amorphous ZrO₂ with a crystalline Ir overlayer; r2SCAN (remark: a learned potential made the glass); work function of the metal surface exposed by separating the interface: 5.535 eV; W_sep (unrelaxed): 1.370 J/m^2